DFT results

| formula | symmetry | case | theory | remark | result | expt. |
|---|---|---|---|---|---|---|
| TiSiC2 | P63mc | - | MACE-MPA-0 (machine-learned potential) | - | G_Hill 56.47 GPa; VRH-averaged elastic modulus E 148.7 GPa; C11 293.4 GPa; C12 135.2 GPa; C13 114.3 GPa; C33 111.5 GPa | - |
| MoSTe | No. 186 | isolated sheet, 5 monolayers | PBE+D3(BJ) | doubtful | work function 3.33 eV | - |
| CoAuPb4 | No. 97 | (100) face, t_film = 6.9 Å | LDA | - | specific surface energy 0.46 J/m² | - |
| ordered Hf0.25Ti0.75O2 | No. 65 | - | optB88-vdW | - | computed largest energy gap near the Fermi level 1.980 eV; computed occupied-unoccupied gap 1.980 eV | - |
| LaMnSi | No. 129 | (100) face, t_film = 8.0 Å | PBEsol | - | density of states within about 0.2 eV of the Fermi energy 0.972 states/eV per atom; spin polarisation near the Fermi level 1.09 %; highest spin moment of any atom 1.305 μB | - |
| PdPTe | No. 8 | neutral Te antisite on the Pd site, 24-site supercell, all Δμ = 0 relative to the elemental phases | LDA | - | E_form 1.20 eV | - |
| B1 barium telluride | - | (110) face, t_film = 12.5 Å | PBEsol | doubtful: it includes the strain energy of another functional's geometry | specific surface energy 0.56 J/m² | - |
| PdAu4 | No. 12 | (001) face, t_film = 18.0 Å | PBEsol | - | work function 5.17 eV | - |
| rock-salt potassium hydride | - | (110) face, t_film = 11.9 Å | PET-OMat-S (machine-learned potential) | - | specific surface energy 0.28 J/m² | - |
| InGaNSb | No. 156 | (11-20) face, t_film = 7.8 Å | PBEsol | - | specific surface energy 0.22 J/m² | - |
| 4H-SiC | P63mc | - | HSE06@PBE | - | computed band gap 3.20 eV | band gap 3.25 eV (4H, 298 K) |
| ScIn3O6 | R3 | - | PBEsol | - | electron effective mass 0.25 m0 | - |
| CuAu-ordered Al0.5In0.5As | - | - | PBE | - | bulk modulus B 58 GPa | - |
| tin disulfide (SnS2) | - | Br-on-S substitution in a sheet, substituted fraction x = 1/24 | PBE | - | work function 5.27 eV | - |
| zirconium (Zr) | No. 225 | - | PBE | - | density of states within about 0.4 eV of the Fermi energy 1.395 states/eV per atom | - |
| Ge2Sn | No. 164 | (11-20) face, H-passivated thin film, t = 4.2 Å | PBEsol | - | slab thickness between the outermost non-H nuclei 2.200 Å; shortest distance between non-H atoms 2.435 Å | - |
| indium(III) telluride (In2Te3) | No. 166 | Bi-on-Te substitution (6-fold site), substituted fraction x = 1/21 | LDA | - | density of states within about 0.4 eV of the Fermi energy 0.370 states/eV per atom | - |
| ordered Hf0.25Zr0.5Ti0.25N | No. 123 | neutral Hf vacancy defect, 32-site supercell, all Δμ = 0 relative to the elemental phases | PET-OMAD-S (machine-learned potential) | - | E_form 3.45 eV | - |
| TiNbO4 | Pnc2 | (010) surface, 7.0 Å film | PBEsol | - | magnetic moment 0.00 μB/atom | - |
| MgGaN | No. 129 | (100) face, t_film = 6.3 Å | PBE | doubtful: it includes the strain energy of another functional's geometry | specific surface energy 1.22 J/m² | - |
| AgMg2GaSe4 | Pmn21 | - | PET-MAD-S 1.6 (machine-learned potential) | - | G_Hill 17.52 GPa; VRH-averaged elastic modulus E 47.02 GPa; largest normal-mode wavenumber at the simulation cell's Brillouin-zone center 300.1 cm^-1; polycrystalline Poisson's ratio ν (Hill average) 0.342; polycrystalline longitudinal elastic wave velocity v_l 4.080 km/s; isotropic aggregate V_S 1.999 km/s | - |
| ordered Ta0.5Nb0.5SF2 | No. 123 | neutral Nb vacancy defect, 32-site supercell, all Δμ = 0 relative to the elemental phases | PBEsol | - | E_form 1.90 eV | - |
| Sr2HfTiO6 | Fm-3m | - | SevenNet-0 (machine-learned potential) | - | average volume per atom 13.2 Å³/atom | - |
| NaSc2AgO4 | No. 12 | (010) face, t_film = 6.4 Å | PBEsol | - | specific surface energy 1.20 J/m² | - |